* amorphous In-Ga oxide (In:Ga = 1:5), O atom (neighbours Ga at 1.85 Å (which has 4 O), Ga at 1.91 Å (4 O), Ga at 1.96 Å (4 O); 2.23 Å from the defect) at an O vacancy (charge +2; the missing O was bonded to 3 Ga; nearest metals Ga at 1.8 Å, Ga at 2.3 Å, Ga at 2.4 Å, Ga at 2.5 Å and In at 3.5 Å), 1 eV broadening, energy scale calibrated to ZnO's measured peak: r²SCAN with half a core hole (remark: not checked against measurements; a learned potential made the glass) cross section at the 1st of 3 maxima in the O K-edge NEXAFS spectrum 1.37 Mb, O K-edge XAS peak cross-section (peak 2 of 3) 0.97 Mb, O K-edge absorption cross section at the 3rd of 3 peaks 0.42 Mb
* In2O3 with an amorphous structure, O atom (bonded to 4 In; 2.66 Å from the defect) at an O vacancy holding one H (charge +1; as H on metal; the missing O was bonded to 3 In; nearest metals In at 2.1 Å, In at 2.2 Å, In at 2.3 Å, In at 3.1 Å and In at 3.2 Å): LAK on r²SCAN geometries (remark: such values missed their lab check; a learned potential made the glass) C_Q (e²qQ/h) of ¹⁷O 1.81 MHz
* AlN, substitutional oxygen on the nitrogen site complexed with substitutional oxygen on the nitrogen site, charge -1, spin 1/2, about C1 symmetry, nucleus: Al with 1 O at 1.80 Å, 2 N at 1.90 to 1.91 Å and 1 Al at 2.54 Å, 2.9 Å from the atom with the most spin: DD-PBE0 on HSE06 geometries (remark: this charge is never the stable one; the isotropic part lacks core polarization) ²⁷Al Fermi contact coupling A_iso 196 MHz, ²⁷Al dipolar hyperfine coupling b (A_∥ = a_iso + 2b) 20.4 MHz
* H/Ge(100)-(2×1) (1 ML, one H per dimer atom), surface Ge atom (bonded to H and 2 Ge, and to N of the adsorbate; level with the adsorbate-free surface's top heavy atom) beside reacted NF3 (split into F2N (on Ge) and F (on Ge)), surface concentration Γ = 0.78 nm⁻²: PBEsol ΔSCF on r²SCAN+rVV10 geometries (remark: a 3p hole stands in for the 3d one; other products may be lower) Ge 3d5/2 BE (vs. E_vac of the adsorbate-free surface, one-point calibration to experiment) 34.12 eV, Ge 3d5/2 relative binding energy (substrate line set to zero) 0.41 eV
* 3C-SiC [No. 216], substitutional antimony on the silicon site, q = +1: HSE06 (partly with r²SCAN force constants) + T-matrix (remark: not checked against measurements; the defect's scattering is probably a little low; a charged defect's resonance can depend on the cell's size; from a small supercell, whose images affect the defect strongly) first (lowest) phonon-scattering resonance frequency, from phase shifts, whether sharp or broad 5.1 THz
* the reaction Ni(CH2CHCH2)(Cp)* → Ni(CH2CHCH)(Cp)* + H* on Si-terminated NiSi2(111) precovered with 5.2 CH3 per nm², 1.15 nm² cell: rev-vdW-DF2 carbon-hydrogen distance in the activated complex (bond being broken) 1.52 angstrom, imaginary frequency of the transition state (magnitude, rigid slab) 691 cm^-1, total net Bader charge of the adsorbed species in the TS geometry -0.92 e, E_ZPE(TS) − E_ZPE(IS) -0.21 eV
* (0001)-oriented hexagonal La2O3 with a hydroxylated surface carrying 10.0 OH sites per nm², surface O atom (bonded to H and 2 La, and to Zr of the adsorbate; donating an H bond to O; 0.1 Å above the adsorbate-free surface's top heavy atom) beside the adsorbed product of the step O-H* + Zr(NEtMe)4 → O-Zr(NEtMe)3* + HNEtMe, surface concentration Γ = 0.83 nm⁻²: r²SCAN ΔSCF on r²SCAN+rVV10 geometries (remark: its lab check passed, but had no case like this; one of several forms of this termination; the surface is metastable, as it has a lower form; the substrate's O line converged slowly; the product may have lower forms; a little less sure, as it converged slowly) O 1s relative binding energy (substrate line set to zero) 2.56 eV, final-state (screening) contribution to the O 1s binding energy shift from the substrate line 1.16 eV
* Si vacancy with added H near the interface of SiO2 on 4H-SiC(11-20), d = 2.3 Å into 4H-SiC from interface 1: HSE06 (remark: one site in one model) total spin magnetization in charge state -3 0.00 μ_B, nearest-neighbor distance of the H atom, to C, charge state -3 1.104 angstrom, IAO partial charge on H (charge state -3) 0.24 e
* overall deposition reaction Rh(CH2CHCH2)(CO)2(g) + 3 O2(g) → Rh(s) + 3 CO2(g) + 2 CO(g) + 5/2 H2(g): r²SCAN+rVV10//rev-vdW-DF2 (remark: this method missed its lab check, putting depositions too far uphill) electronic energy change of the reaction, ΔE -10.40 eV, reaction Gibbs energy at 200 °C with all gaseous species at partial pressures of 1 bar -12.75 eV, reaction Gibbs energy at 300 °C with all gaseous species at partial pressures of 1 bar -13.15 eV, reaction Gibbs energy at 400 °C with all gaseous species at partial pressures of 1 bar -13.55 eV
* acid hydrolysis of the Si-O bond of Si(CH2NH2)(OH)2-OSiH3 by H3O⁺ in water (cluster model of a low-k film or silane monolayer), plus 3 explicit H2O, etchant conc. 1 M, proceeding associatively: LC-ωPBE-D3(BJ)/SMD//B3LYP-D4 (remark: this method missed its lab check) Gibbs free energy of the reactant complex relative to the separated reactants at 25 °C -39.4 kJ mol⁻¹, ΔG_IM relative to the sum of the isolated reactants (adduct intermediate, T = 25 °C) 26.3 kJ mol⁻¹, ΔG(separated reactants → product complex) at 25 °C -25.9 kJ mol⁻¹
* rutile SnO2 [P42/mnm], Ga on Sn's site next to N on O's site, charge +4, C1 symmetry, local vibrational mode: the 2nd highest of 4 found about its light atoms, an asymmetric O-N-O stretch: RPBE at r²SCAN's lattice (remark: its lab check passed, but had no case like this) ω_harm 1128 cm^-1
* gaseous Ir(NH2)F5: PBE0-D3(BJ)//ωB97X-D3(BJ) (remark: the doublet is spin-contaminated, so the true gap may be twice this; strong spin-orbit coupling is left out) ΔE(doublet − quartet) 16.3 kJ mol⁻¹
* amorphous In-Ga-Zn-O (In:Ga:Zn = 1:3:6), O atom (bonded to 1 Ga and 3 Zn; 2.96 Å from the defect) at an O vacancy with one H 3.6 Å away (charge -1; as H on metal; the missing O was bonded to 4 Zn; the metals nearest to the vacant site are Zn at 1.6 Å, In at 1.6 Å, Zn at 1.9 Å, Zn at 3.3 Å and Zn at 3.5 Å): HSE06 on r²SCAN geometries (remark: such values missed their lab check; a learned potential made the glass; metals trap two of the electrons, and in HSE06 such forms are almost never as stable as charge +1; the sign means little, as η is near 1) C_Q (e²qQ/h) of ¹⁷O 2.11 MHz
* P-doped Σ13 (431)[-111] symmetric tilt GB in fcc Cu, sitting substitutionally on Cu positions, solute excess counted as 3.07 solute atoms per nm²: LAK + Landauer transport (remark: the same calculation in r2SCAN missed its lab check on pure metals' clean boundaries; may not be converged) solute-induced increase in specific grain boundary resistance 0.329 fΩ m², Sharvin-corrected specific resistance 0.475 fΩ m², mean probability of electron backscattering at the interface 35.4 %, Landauer–Büttiker conductance per unit area 0.7448 ×10¹⁵ S/m²
* aqueous reaction of two HF cleaving the Si-C bond of the SiC-or-SiCO cluster model Si(OH)F2-CH2SiH3, 3 extra explicit H2O, [preassociated etchant] = 1 M, associative alternative to the lowest-energy path found: PBE0-D3(BJ)/SMD//B3LYP-D4 (remark: this method missed its lab check) activation free energy at 25 °C (largest rise from the reactants or any earlier minimum) 144.7 kJ mol⁻¹
* H interstitial in an amorphous In-Si mixed oxide (In:Si = 14:1 by moles of metal), mean over samples: DD-PBE0 (remark: a learned potential made the glass; not checked against measurements; some of its traps are shallow in r2SCAN, and may ionise in a larger cell) (+1/-1) charge transition level below the conduction band minimum, between the most stable site of each charge state -0.70 eV
* ceria (CeO2) [No. 225], substitutional scandium on the cerium site, μ_tot(q = +2) = 3 μB, μ_tot(q = +1) = 2 μB: HSE06 (remark: the same atoms are lower as another defect; from an extrapolated curve; such barriers missed their lab check, and real ones can be far lower) classical e⁻ capture barrier (CCD curve crossing, q_initial = +2) 0.52 eV, Marcus activation energy for electron capture by the defect in charge state +2 0.68 eV, classical hole trapping barrier from configuration-coordinate potential energy curves, defect charge +1 before capture 0.04 eV, Marcus hole-capture barrier, q = +1 0.06 eV
* elementary step SiI2N(C(CH3)(NCH3))(CH3)* → SiI2* + Me-amd* on CoSi2(110) with mixed Co/Si termination, Me-amd: N,N'-dimethylacetamidinate: optB88-vdW//rev-vdW-DF2 (remark: not checked against measurements; an adsorbate has partly split) ΔE of reaction with adsorbates at infinite separation -0.11 eV
* amorphous-phase Si2N2O, reaction Si-N + CH3OH → Si-OCH3 + H-N of one molecule with one Si-N bond, for a single 1.72 Å bond selected for its low transition-state energy, attacked Si coordinated by 1 O and 3 N, leaving N by 3 Si at 87° and 122° to that bond: r²SCAN+rVV10 (remark: barely checked against measurements; a learned potential made the glass; probably about 0.2 eV too low, to judge by coupled cluster on molecules; the attacked bond doesn't fully break) E_TS (vs. free gas + empty glass) 0.90 eV, energy barrier relative to the most stable pre-reaction complex at the bond 1.05 eV
* gaseous PCl2(NiPr2), name: dichloro(diisopropylamino)phosphine: ωB97M-V//ωB97X-D3(BJ) (remark: the ion is at best metastable) ΔE_relax (cation, neutral geometry → cation geometry) -0.45 eV
* theta-TaN(0001) terminated by Ta, ordered monolayer of the amine C8H19N (R-NH2 → RNH2*, R = octyl), grafting density 4.48 molecules/nm², 1 per simulation cell: BEEF-vdW on rev-vdW-DF2 geometries (remark: not checked against measurements; the uncoated surface has a lower, rebuilt form) reaction energy per molecule relative to the uncoated surface and gas-phase molecules (negative = favorable) -1.33 eV
* aqueous Si–N hydrolysis (cluster: Si(OH)3-N(CH3)2, model for: SiCN, reagent: H2O, assisting species: H3PO4), plus 3 explicit H2O, etchant conc. 1 M, proceeding associatively: ωB97M-V/C-PCM//B3LYP-D4 (remark: this method missed its lab check; ωB97M-V's Si-N barriers are far below those from measured etch rates) activation free energy at 25 °C (largest rise from the reactants or any earlier minimum) 20.3 kJ mol⁻¹, decadic logarithm of the Eyring–Polanyi rate per bond in s⁻¹ at 25 °C with etchant at 1 mol dm⁻³ 9.2
* Si, substitutional platinum atom complexed with a substitutional gallium atom, lowest-energy structure taken separately for each charge: HSE06 formation energy relative to the unstrained crystal at -1.5% hydrostatic volume strain, charge +1, Fermi energy at the valence band edge 20 meV, formation energy relative to the unstrained crystal at +1.5% hydrostatic volume strain, charge +1, Fermi energy at the valence band edge -20 meV, strain-induced change in formation energy of the defect in charge state +1 with the Fermi level at the valence band maximum, most favourable orientation, (001) biaxial strain of -2% 100 meV, strain-induced change in formation energy of the defect in charge state +1 with the Fermi level at the valence band maximum, most favourable orientation, (001) biaxial strain of +2% 110 meV, formation enthalpy change of the defect in charge state +1 with uniaxial loading along [110] to -1% strain, preferred orientation, Fermi energy at the valence-band edge 73 meV, formation enthalpy change of the defect in charge state +1 with uniaxial loading along [110] to +1% strain, preferred orientation, Fermi energy at the valence-band edge 24 meV
* zinc blende BN, substitutional manganese on the boron site, charge +2, spin 1, about Td symmetry, nucleus: B with 4 N at 1.54 to 1.58 Å, 2.63 Å from the atom with the most spin, mean of 12 alike: HSE06 ¹¹B quadrupolar coupling constant C_Q 0.95 MHz, asymmetry parameter η 0.38, local spin population from Voronoi analysis 0.012 electrons, atomic s spin population ρ_s (PAW sphere) 0.003 electrons, p-projected spin magnetization within the atom's PAW sphere 0.009 electrons